Calculated properties

r2SCAN on HSE06 geometries predicts that the zinc–chlorine complex (Zn<sub>Ga</sub>–Cl<sub>O</sub>) in monoclinic Ga<sub>2</sub>O<sub>3</sub> (charge +1, spin 1/2, on the Ga site with 4 O at a mean 1.84 Å and the O site with 3 Ga at a mean 1.91 Å, about C1 symmetry, nucleus: Ga with 4 O at 1.82 to 1.90 Å, 1.9 Å from the atom with the most spin) has a ⁶⁹Ga quadrupole coupling constant of 26.4 MHz and a Voronoi spin population of the atom of -0.004 electrons.

PBEsol ΔSCF on r2SCAN+rVV10 geometries gives a Sn atom (in C6H18N3Sn; bonded to 3 N, and to 2 Cu of the surface) of reacted Sn(NMe2)4 (split into C6H18N3Sn (on Cu) and C2H6N (on Cu)) on bare Cu(100) (coverage 0.99 per nm²) (remark: not checked against measurements; other products may be lower) a core-level Sn 3d5/2 binding-energy shift (relative to Sn bonded to 4 N in gaseous Sn(NMe2)4, after adding the adsorbate-free surface's work function) of -1.32 eV.

r2SCAN with semicore states gives an O atom (bonded to 3 In and 1 Ga at 2.04 to 2.22 Å) in amorphous In-Ga oxide (In:Ga = 3:1) (defect-free, quenched sample 5) (remark: such values missed their lab check; a learned potential made the glass) a C_Q(¹⁷O) of 2.67 MHz.

DD-PBE0 on HSE06 geometries gives the fluorine–gallium complex (F<sub>i</sub>–Ga<sub>Zr</sub>) in monoclinic ZrO<sub>2</sub> (P2<sub>1</sub>/c) (charge -1, spin 1/2, about C1 symmetry, nucleus: Ga with 4 O at 1.90 to 1.97 Å, part of the defect, 3.56 Å from the atom with the most spin) (remark: this charge is never the stable one) a ⁶⁹Ga quadrupole coupling constant of 23.5 MHz and a Voronoi spin population of the atom of 0.000 electrons.

r2SCAN+rVV10 predicts that the etch step *TaOCl + *Cl → TaOCl2(g) (the Ta is an adatom, and takes Cl from the terrace) on Ta(110) with 4.9×10¹⁴ Cl/cm² on its terrace (cell area 1.23 nm²) (remark: the open-shell product is less sure) has a zero-point contribution to ΔE<sub>rxn</sub> to the separated products of -0.02 eV.

r2SCAN+rVV10 gives the reaction Ta(NMe2)5 → Ta(NMe2)4* + NMe2* (dissociative adsorption) on bare α-Al2O3(0001) (simulation cell of area 1.37 nm²) (remark: this method missed its lab check on barriers) a transition-state energy above the adsorbed reactants of 0.31 eV, a barrier height measured from the separated reactants of -2.50 eV, an activation barrier for the reverse reaction of 1.62 eV and an overall barrier E<sub>b</sub> (biggest climb from any state to a downstream state in the energy diagram) of 0.31 eV.

G0W0@ωB97X-D3(BJ)//ωB97X-D3(BJ) gives gaseous ZrCl2I (name: dichloroiodozirconium) (remark: not checked against measurements) an electron binding energy of occupied level 1, numbered downward from the highest with degenerate levels taken together of 8.1 eV, an electron binding energy of occupied level 2, numbered downward from the highest with degenerate levels taken together of 10.4 eV, an electron binding energy of occupied level 3, numbered downward from the highest with degenerate levels taken together of 11.3 eV, an electron binding energy of occupied level 4, numbered downward from the highest with degenerate levels taken together of 12.3 eV, an electron binding energy of occupied level 5, numbered downward from the highest with degenerate levels taken together of 12.6 eV and an electron binding energy of occupied level 6, numbered downward from the highest with degenerate levels taken together of 13.1 eV.

ωB97M-V//r2SCAN+rVV10 predicts that the reaction O-Sb(NMe2)2* + H2S → O-Sb(NMe2)(SH)* + HNMe2 (co-reactant's ligand exchange; following O-H* + Sb(NMe2)3 → O-Sb(NMe2)2* + HNMe2; the grafted Sb is bonded to one O of the surface) on hydroxylated (101) surface of α-cristobalite SiO<sub>2</sub>, 4.9 OH nm⁻², all single silanols (surface supercell of 1.63 nm²) (remark: r2SCAN+rVV10 missed its lab check on barriers) has a transition-state energy relative to the adsorbed state of 0.45 eV, an E<sub>TS</sub> − E(separated reactants) of 0.06 eV, a barrier for the back reaction of the adsorbed products of 0.82 eV and an overall barrier height, largest energy difference between any state and a later, higher one, counting desorption of 0.45 eV.

HSE06 hybrid DFT gives the vacancy–yttrium complex (Vac<sub>O</sub>–Y<sub>La</sub>) in hexagonal La<sub>2</sub>O<sub>3</sub> (global-minimum configuration found for each charge state) (remark: not checked against measurements) a relaxation volume in charge state 0 of 0.5 Å³, a rate of change of formation energy with (001) in-plane biaxial tensile strain at charge 0 of 22 meV/%, a lowest slope of formation energy vs. tensile strain among defect orientations, uniaxial stress along [100], charge 0 of 2 meV/% and a maximum ∂E<sub>form</sub>/∂ε over orientations, uniaxial tension along [100] with lateral relaxation, charge state 0 of 4 meV/%.

r2SCAN+rVV10 gives a 5-atom Re cluster on bare C54-TiSi<sub>2</sub>(001) (most stable three-dimensional or standing geometry) (remark: the thin slab distorts; the surface is metastable, as it has a lower form) a closest Re···Re contact within the cluster of 2.48 Å, a closest contact with a surface Si atom of 2.36 Å, a sum of the Bader charges of the cluster atoms of -2.32 e, a μ<sub>spin</sub>(cluster), Hirshfeld of 0.1 μB and an adhesion energy from a single-point free-cluster reference at the supported geometry (positive if bound) of 17.34 eV.

r2SCAN meta-GGA gives an O atom (neighbours Zn at 2.08 Å (which has 4 O), In at 2.08 Å (5 O), In at 2.15 Å (4 O), In at 2.25 Å (5 O); 3.57 Å from the defect) at an O vacancy holding one H (charge 0; as H on metal; the missing O was bonded to 1 In and 3 Zn; nearest metals Zn at 1.9 Å, Zn at 2.2 Å, Zn at 2.2 Å, In at 2.7 Å and Zn at 3.1 Å) in amorphous indium zinc oxide with an atomic In:Zn ratio of 1:5 (remark: a learned potential made the glass; it may ionize in a larger cell; this form is never the stable one in HSE06) a l = 0 component of the spin population in the atom's PAW augmentation sphere of 0.006 electrons and an on-site p spin magnetisation within the PAW radius of 0.058 electrons.

HSE06 hybrid DFT predicts that N on O's site next to a vacancy of La in rhombohedral LaAlO3 (R-3c) (in its lowest form at each charge) (remark: rough, as the host's stress is far from linear; the supercell may bias an open shell's anisotropy; not checked against measurements) has a strain derivative of the defect formation energy, dE_f/dε, for biaxial tension in the (001) plane, q = -3, E<sub>F</sub> at the VBM of 5 meV/%, a rate of change of the formation energy with uniaxial-stress tensile strain along [100], q = -3, Fermi energy at the valence band edge, lowest value over orientations of -42 meV/% and a max ∂E<sub>form</sub>/∂ε for [100] uniaxial stress, tension positive, maximum taken over orientations, charge state q = -3, ε<sub>F</sub> = VBM of 23 meV/%.